Simulation summary

DFT (r2SCAN) run on C-type Sc2O3, Pd incorporated on the Sc sublattice, 8a site, CN = 6 (O), d_avg = 2.12 Å (remark: the spin is unsure) finished: number of unpaired electrons in the +1 charge state = 0.0, number of unpaired electrons in the 0 charge state = 1, number of unpaired electrons in the -1 charge state = 2, number of unpaired electrons in the -2 charge state = 1, number of unpaired electrons in the -3 charge state = 0.0, Pd site-projected magnetic moment inside the PAW augmentation sphere, defect charge 0 = 0.62 μB